DFT results

Formula; Symmetry; Method; Result; experimental value
Sb2F7; P2_1/m; HSE06 hybrid DFT; "electronic contribution to the dielectric constant 2.58; refractive index 1.61; birefringence 0.109; below-gap reflectance 0.054; electronic part of the polarisability (α_el) 10.9 Å³ per formula unit"; -
Ga2NiSe4; P-3m1; r²SCAN+rVV10 and PBEsol+U; "electronic contribution to the dielectric constant 8.98; ionic dielectric constant 2.12; refractive index 3.00; birefringence 0.306; below-gap reflectance 0.250; electronic part of the polarisability (α_el) 27.3 Å³ per formula unit"; -
Ag2AlBSe4; I-4; HSE06 hybrid DFT; "electronic contribution to the dielectric constant 6.59; refractive index 2.57; birefringence 0.080; below-gap reflectance 0.193; electronic part of the polarisability (α_el) 27.1 Å³ per formula unit"; -
δ-tungsten trioxide; -; HSE06 hybrid DFT; "electronic contribution to the dielectric constant 4.88; refractive index 2.21; birefringence 0.224; below-gap reflectance 0.142; electronic part of the polarisability (α_el) 7.21 Å³ per formula unit"; WO3 (P21/c): electronic permittivity 5 (300 K), refractive index 2.5 (single crystal, 298 K, mean of principal indices, modified Chaulnes method), size of the birefringence 0.42 (single crystal, 298 K, maximum birefringence, modified Chaulnes method)
β-mercuric iodate; -; r²SCAN and r²SCAN+rVV10; "electronic contribution to the dielectric constant 4.49; ionic dielectric constant 9.45; refractive index 2.12; birefringence 0.103; below-gap reflectance 0.129; electronic part of the polarisability (α_el) 17.9 Å³ per formula unit"; -
Ba2Mn2OSe2F2; I4/mmm; r²SCAN and HSE06; "electronic contribution to the dielectric constant 4.59; ionic dielectric constant 13.5; refractive index 2.14; birefringence 0.204; below-gap reflectance 0.132; electronic part of the polarisability (α_el) 23.3 Å³ per formula unit"; -
Na3ScCl6; P21/c; HSE06 hybrid DFT; "electronic contribution to the dielectric constant 2.72; refractive index 1.65; birefringence 0.011; below-gap reflectance 0.060; electronic part of the polarisability (α_el) 20.4 Å³ per formula unit"; -
Sr4ZrN4; P-1; HSE06 hybrid DFT; "electronic contribution to the dielectric constant 5.26; refractive index 2.29; birefringence 0.065; below-gap reflectance 0.154; electronic part of the polarisability (α_el) 24.9 Å³ per formula unit"; -
NaCrSe2; R-3m; r²SCAN and HSE06; "electronic contribution to the dielectric constant 7.49; ionic dielectric constant 4.12; refractive index 2.74; birefringence 0.671; below-gap reflectance 0.216; electronic part of the polarisability (α_el) 13.5 Å³ per formula unit"; -
silver titanium phosphate (AgTi2(PO4)3); R-3c; HSE06 hybrid DFT; "electronic contribution to the dielectric constant 3.42; refractive index 1.85; birefringence 0.049; below-gap reflectance 0.089; electronic part of the polarisability (α_el) 24.7 Å³ per formula unit"; -
Y2Zr2O5Se2; I4/mmm; r2SCAN meta-GGA; "electronic contribution to the dielectric constant 5.40; ionic dielectric constant 12.0; refractive index 2.32; birefringence 0.079; below-gap reflectance 0.159; electronic part of the polarisability (α_el) 27.2 Å³ per formula unit"; -
AuSrBaSb; F-43m; r²SCAN and r²SCAN+rVV10; "electronic contribution to the dielectric constant 16.5; ionic dielectric constant 10.9; refractive index 4.06; birefringence 0.000; below-gap reflectance 0.366; electronic part of the polarisability (α_el) 25.9 Å³ per formula unit"; -
copper oxychloride (Cu2(OH)3Cl); C2/m; HSE06 hybrid DFT; "electronic contribution to the dielectric constant 3.29; refractive index 1.81; birefringence 0.034; below-gap reflectance 0.084; electronic part of the polarisability (α_el) 9.74 Å³ per formula unit"; Cu2(OH)3Cl (atacamite, Pnma): refractive index 1.86 (at 589 nm), size of the birefringence 0.047 (single crystal, at 589 nm)
ReSc6O12; R-3; r²SCAN and HSE06; "electronic contribution to the dielectric constant 4.63; ionic dielectric constant 21.7; refractive index 2.15; birefringence 0.051; below-gap reflectance 0.133; electronic part of the polarisability (α_el) 28.1 Å³ per formula unit"; -
Y4Ba3O9; R32; HSE06 hybrid DFT; "electronic contribution to the dielectric constant 3.68; refractive index 1.92; birefringence 0.018; below-gap reflectance 0.099; electronic part of the polarisability (α_el) 30.7 Å³ per formula unit"; -
ZnWO4; C2/c; r²SCAN and r²SCAN+rVV10; "electronic contribution to the dielectric constant 4.29; ionic dielectric constant 9.18; refractive index 2.07; birefringence 0.321; below-gap reflectance 0.122; electronic part of the polarisability (α_el) 8.82 Å³ per formula unit"; ZnWO4 (P2/c): refractive index 2.19 (single crystal, at 633 nm)
NpPO4F; P2_1/c; r²SCAN and HSE06; "electronic contribution to the dielectric constant 3.22; ionic dielectric constant 8.13; refractive index 1.80; birefringence 0.083; below-gap reflectance 0.081; electronic part of the polarisability (α_el) 9.67 Å³ per formula unit"; -
CaAl4O7; C2/c; r2SCAN meta-GGA; "electronic contribution to the dielectric constant 2.68; ionic dielectric constant 5.97; refractive index 1.64; birefringence 0.035; below-gap reflectance 0.058; electronic part of the polarisability (α_el) 12.8 Å³ per formula unit"; refractive index 1.64 (single crystal, approximate, 0.4% Nd), size of the birefringence 0.035 (monoclinic, single crystal, at 589 nm)
MoZnTeO6; P2_12_12; HSE06 hybrid DFT; "electronic contribution to the dielectric constant 4.34; refractive index 2.08; birefringence 0.262; below-gap reflectance 0.123; electronic part of the polarisability (α_el) 14.6 Å³ per formula unit"; -
VNa3O3S; R3c; HSE06 hybrid DFT; "electronic contribution to the dielectric constant 3.05; refractive index 1.75; birefringence 0.138; below-gap reflectance 0.074; electronic part of the polarisability (α_el) 12.3 Å³ per formula unit"; -
VBaO3Cl; Pnma; r2SCAN meta-GGA; "electronic contribution to the dielectric constant 3.81; ionic dielectric constant 8.87; refractive index 1.95; birefringence 0.281; below-gap reflectance 0.104; electronic part of the polarisability (α_el) 11.8 Å³ per formula unit"; -
K2GeAs2; Ibam; r²SCAN and r²SCAN+rVV10; "electronic contribution to the dielectric constant 6.12; ionic dielectric constant 4.29; refractive index 2.47; birefringence 0.661; below-gap reflectance 0.180; electronic part of the polarisability (α_el) 22.7 Å³ per formula unit"; -
Ba4Sb2O; I4mm; r²SCAN and r²SCAN+rVV10; "electronic contribution to the dielectric constant 7.94; ionic dielectric constant 14.1; refractive index 2.82; birefringence 0.077; below-gap reflectance 0.227; electronic part of the polarisability (α_el) 42.0 Å³ per formula unit"; -
AlCdAgTe3; Cm; r²SCAN and r²SCAN+rVV10; "electronic contribution to the dielectric constant 7.70; ionic dielectric constant 2.37; refractive index 2.78; birefringence 0.037; below-gap reflectance 0.221; electronic part of the polarisability (α_el) 31.4 Å³ per formula unit"; -
zinc metagermanate (ZnGeO3); C2/c; HSE06 hybrid DFT; "electronic contribution to the dielectric constant 3.51; refractive index 1.87; birefringence 0.043; below-gap reflectance 0.092; electronic part of the polarisability (α_el) 6.07 Å³ per formula unit"; -
Sc2MnTeO8; Cmmm; HSE06 hybrid DFT; "electronic contribution to the dielectric constant 4.81; refractive index 2.19; birefringence 0.397; below-gap reflectance 0.140; electronic part of the polarisability (α_el) 18.0 Å³ per formula unit"; -
rhombohedral chromium(III) sulfide; -; PBEsol+U; "electronic contribution to the dielectric constant 14.6; ionic dielectric constant 2.94; refractive index 3.83; birefringence 0.041; below-gap reflectance 0.343; electronic part of the polarisability (α_el) 16.7 Å³ per formula unit"; -
Bi2TbO4I; P4/mmm; HSE06 hybrid DFT; "electronic contribution to the dielectric constant 5.69; refractive index 2.39; birefringence 0.185; below-gap reflectance 0.167; electronic part of the polarisability (α_el) 21.6 Å³ per formula unit"; -
SnZn2GeN4; I-4; HSE06 hybrid DFT; "electronic contribution to the dielectric constant 5.79; refractive index 2.41; birefringence 0.020; below-gap reflectance 0.170; electronic part of the polarisability (α_el) 14.5 Å³ per formula unit"; -
MoTaCa2O6; C2/m; HSE06 hybrid DFT; "electronic contribution to the dielectric constant 4.82; refractive index 2.19; birefringence 0.041; below-gap reflectance 0.140; electronic part of the polarisability (α_el) 16.6 Å³ per formula unit"; -
AlNbO4; Pbcn; HSE06 hybrid DFT; "electronic contribution to the dielectric constant 4.69; refractive index 2.16; birefringence 0.141; below-gap reflectance 0.135; electronic part of the polarisability (α_el) 7.92 Å³ per formula unit"; -
SrSn(AsO4)2; C2/m; HSE06 hybrid DFT; "electronic contribution to the dielectric constant 2.95; refractive index 1.72; birefringence 0.032; below-gap reflectance 0.070; electronic part of the polarisability (α_el) 16.1 Å³ per formula unit"; -